Calculations on Be_{Al}-O_{As} in zinc-blende AlAs (charge 0, atom: Al with 1 O at 1.92 Å and 3 As at 2.46 to 2.52 Å, 1.9 Å from the defect) with r2SCAN meta-GGA yield a net Bader charge on Al in the ground state of 2.09 e and a Δq_Bader(Al) relative to the pristine bulk of 0.10 e.
With LAK on r²SCAN geometries, we obtain for a Zn atom (bonded to 4 O; 3.65 Å from the defect) at an O vacancy holding one H (charge +1; as H on metal; the missing O was bonded to 2 In and 2 Zn; nearest metals In at 1.8 Å, In at 2.1 Å, Zn at 2.4 Å, Zn at 2.7 Å and Zn at 2.9 Å) in amorphous In-Ga-Zn-O (In:Ga:Zn = 5:1:6) (remark: such values missed their lab check; a learned potential made the glass; includes a lasting rearrangement of the glass) a ⁶⁷Zn C_Q of -20.8 MHz.
With PBEsol ΔSCF on r²SCAN+rVV10 geometries, we obtain for a surface Hf atom (bonded to 4 O and 2 F, and to C of the adsorbate; 1.0 Å below the adsorbate-free surface's top heavy atom) beside intact adsorbed C2H4 on fluorinated m-HfO2(001) with 7.6 bridging F/nm² (θ = 0.95 nm⁻²) (remark: its lab check passed, but had no case like this; one of several forms of this termination; the surface is metastable, as it has a lower form; less sure for a transition metal in a compound) a XPS chemical shift of Hf 4f7/2 from the substrate component of 0.19 eV.
With r²SCAN+rVV10 with HSE06 band edges + a polaron self-interaction correction, we obtain for Li_{Mg} in ordered Mg0.75Cd0.25Te in No. 215 (alloy with an ordered atomic arrangement) (remark: a charge may not be stable; this method missed its lab check on levels) an E_ZPL (electron capture, initial charge 0) of 2.18 eV, a relaxation energy for electron capture in charge state 0 of 0.55 eV, a mean phonon energy Eph for capture of an electron by the 0 charge state of 22 meV, a Huang–Rhys factor S (lower bound, electron capture, q = 0) of 25.6, a classical electron capture barrier for charge state 0 of 1.20 eV and a FWHM at room temperature of the luminescence from electron capture by a centre of charge 0 of 0.41 eV.
Calculations on a Zn atom (bonded to 5 O; to 4 O without the defect; 3.95 Å from the defect) at an O vacancy holding one H (charge +1; as H on metal; the missing O was bonded to 1 In and 3 Zn; nearest metals In at 1.8 Å, Zn at 2.1 Å, Zn at 2.2 Å, Zn at 2.2 Å and In at 3.3 Å) in amorphous indium-zinc oxide (1:3 In:Zn) with LAK on r²SCAN geometries (remark: such values missed their lab check; a learned potential made the glass) yield a ⁶⁷Zn C_Q of -21.7 MHz.
With rev-vdW-DF2//r²SCAN+rVV10, we obtain for NF3 adsorbed on H-terminated Si(110), with one H on each top Si atom (non-dissociative adsorption, θ = 0.80 nm⁻²) (remark: not checked against measurements; at best metastable, as a reacted form is lower in r2SCAN+rVV10) an adsorption energy (negative if bound) of -0.13 eV.
With HSE06 hybrid DFT, we obtain for Mo_{In} in cubic In2O3 (charge +2, spin 1/2, on the In site with 6 O at a mean 2.19 Å, about C2 symmetry, nucleus: In with 6 O at 2.11 to 2.29 Å, 3.39 Å from the atom with the most spin, mean of 2 alike) a ¹¹⁵In nuclear quadrupole coupling constant of 129 MHz, a nuclear quadrupole coupling asymmetry η of 0.71, a ∫(ρ↑ − ρ↓) dV over the atom's Voronoi cell of 0.010 electrons, an atomic s spin population ρs (PAW sphere) of 0.007 electrons, a p-orbital spin population in the atom's PAW sphere of 0.004 electrons and an integrated d spin density inside the atomic PAW sphere of 0.001 electrons.
Calculations on Ni impurity at the coincidence interface of (110)-oriented Mo and (0001)-oriented Ru (solute coverage 1 atom per 1.05 nm², 15:16 coincidence cell, 24.7° rotation, Ru strained 3% and 0.9%) with GGA-PBEsol (remark: the same calculation in r2SCAN missed its lab check; an idealized interface, with no sites tried inside the Ru) yield a ΔW_sep per solute atom (Rice-Wang), solute on the Ru fracture surface, negative for embrittlement of 0.62 eV.
Calculations on the reaction NH3(g) → N(surface) + 3/2 H2(g) on initially bare CoSi2(111), ending in a Si-Co-Si trilayer, after adsorbing 3.6 N per nm² (1.10 nm² cell) with RPBE//r²SCAN+rVV10 (remark: not checked against measurements; a rebuilt layer, which a real surface needn't reach; this coverage is unstable against its neighbours, or a lower structure was missed) yield a coverage-averaged reaction energy, 0 → this coverage of 0.95 eV.
With r²SCAN ΔSCF on r²SCAN+rVV10 geometries, we obtain for a surface O atom (bonded to 2 Ta; 1.9 Å below the adsorbate-free surface's top heavy atom) beside the adsorbed product of the step O-H* + TaCl5 → O-TaCl4* + HCl on amorphous Ta2O5 surface at a coverage of 4.7 OH per nm² (θ = 0.79 nm⁻²) (remark: its lab check passed, but had no case like this; one small patch, and a learned potential made the glass; the surface is metastable, as it has a lower form; the product may have lower forms) a binding energy Eb of the oxygen 1s level with respect to the vacuum level of the surface without adsorbates (calibrated to one measured line) of 534.66 eV, a XPS chemical shift of O 1s from the substrate component of -0.57 eV, an O 1s BE shift from the substrate line (initial-state part only) of -0.55 eV and a core-hole screening contribution to the O 1s BE shift relative to the substrate signal of -0.02 eV.
Calculations on Al_W with an adjacent Se vacancy in freestanding single-layer 2H-WSe2 with r²SCAN+rVV10+SOC (remark: such values missed their lab check) yield a transition level ε(2−/−) measured from the VBM of 1.76 eV, a transition level ε(2−/−) measured down from the CBM of -0.35 eV and an ε(-1/-2) − E_vac of -3.33 eV.
With ωB97M-V//r²SCAN+rVV10, we obtain for the reaction SiH2Cl* + H* → SiH2* + HCl(g) (elimination from an adsorbed fragment; the group's Cl leaves with the other site's H, and its Si atom bonds to that site) at an atom of a step's edge and a top atom bonded to it (C-SiH2Cl and Si-H) on otherwise H-covered 4H-SiC(0001) with bilayer steps (2.62 nm² cell) (remark: not checked against measurements; the reference surface relaxed to a lower form) an E_act of 3.21 eV.